Calculated properties

dissociative electron attachment to gas-phase Mn(OAc)2 forming OAc⁻ and Mn(OAc) / ωB97M-V//ωB97X-D3(BJ) (remark: not checked against measurements) / thermodynamic energy threshold E_thr at 0 K: 1.75 eV
Cl⁻ formation from gaseous HfCl4(NH3) by electron-induced ion-pair dissociation, leaving HfCl3(NH3)⁺ / B2GP-PLYP-D3(BJ)//ωB97X-D3(BJ) (remark: not checked against measurements) / thermodynamic energy threshold E_thr at 0 K: 7.52 eV
the gas-phase dissociative ionization e⁻ + MoOCl(OMe) → MoCl(OMe)⁺ + O + 2 e⁻ / PBE0-D3(BJ)//ωB97X-D3(BJ) (remark: not checked against measurements) / thermodynamic energy threshold E_thr at 0 K: 13.92 eV
the gas-phase dissociative electron attachment e⁻ + Al(CF3)3 → Al(CF3)2 + CF3⁻ / ωB97M-V//ωB97X-D3(BJ) (remark: not checked against measurements) / thermodynamic energy threshold E_thr at 0 K: 1.47 eV
reaction LuF3(g) + e⁻ → LuF2⁻(g) + F(g) / r2SCAN-D4//ωB97X-D3(BJ) (remark: not checked against measurements) / thermodynamic energy threshold E_thr at 0 K: 5.21 eV
gas-phase dissociative electron attachment e⁻ + SiH2(NHtBu) → SiH2 + NHtBu⁻ / B2GP-PLYP-D3(BJ)//ωB97X-D3(BJ) (remark: not checked against measurements) / thermodynamic energy threshold E_thr at 0 K: 2.58 eV
gas-phase DEA reaction V(O)H3 + e⁻ → VH3 + O⁻ / r2SCAN-D4//ωB97X-D3(BJ) (remark: not checked against measurements) / thermodynamic energy threshold E_thr at 0 K: 5.10 eV
gas-phase ion-pair formation e⁻ + tBu-dad → (CH3)3CNCH⁺ + (CH3)3CNCH⁻ + e⁻, parent molecule: 1,4-di-tert-butyl-1,4-diazabutadiene / ωB97M-V//ωB97X-D3(BJ) (remark: not checked against measurements) / thermodynamic energy threshold E_thr at 0 K: 9.08 eV
the gas-phase ion-pair formation e⁻ + [NbF5]2 → NbF5⁺ + NbF5⁻ + e⁻ / ωB97M-V//ωB97X-D3(BJ) (remark: not checked against measurements) / thermodynamic energy threshold E_thr at 0 K: 12.27 eV
gas-phase dissociative ionization e⁻ + SiPhCl3 → SiCl3 + Ph⁺ + 2 e⁻ / r2SCAN-D4//ωB97X-D3(BJ) (remark: not checked against measurements) / thermodynamic energy threshold E_thr at 0 K: 12.25 eV
gas-phase dissociative ionization e⁻ + Al(SiMe3)Cl2 → Al(SiMe3)Cl⁺ (rearranged) + Cl + 2 e⁻ / ωB97M-V//ωB97X-D3(BJ) (remark: not checked against measurements) / thermodynamic energy threshold E_thr at 0 K: 10.70 eV
the gas-phase dissociative ionization e⁻ + Si(CH2tBu)(OMe)3 → Si(CH2tBu)(OMe)2⁺ + OCH3 + 2 e⁻ / PBE0-D3(BJ)//ωB97X-D3(BJ) (remark: not checked against measurements) / thermodynamic energy threshold E_thr at 0 K: 10.62 eV
gas-phase EI fragmentation TaCl2(OH) + e⁻ → [TaCl(OH)]⁺ + Cl + 2e⁻ / CCSD(T)//ωB97X-D3(BJ) (remark: not checked against measurements; a ground state's spin is unsure) / thermodynamic energy threshold E_thr at 0 K: 12.20 eV
gas-phase dissociative ionization e⁻ + Te(SiMe3)F → TeF + SiMe3⁺ + 2 e⁻ / PBE0-D3(BJ)//ωB97X-D3(BJ) (remark: not checked against measurements) / thermodynamic energy threshold E_thr at 0 K: 9.05 eV
gas-phase EI fragmentation SnFCl2 + e⁻ → [SnCl2]⁺ + F + 2e⁻ / CCSD(T)//ωB97X-D3(BJ) (remark: not checked against measurements) / thermodynamic energy threshold E_thr at 0 K: 12.87 eV
the gas-phase ion-pair formation e⁻ + TiCl(OMe)2 → TiCl(OMe)⁺ + OCH3⁻ + e⁻ / r2SCAN-D4//ωB97X-D3(BJ) (remark: not checked against measurements) / thermodynamic energy threshold E_thr at 0 K: 10.23 eV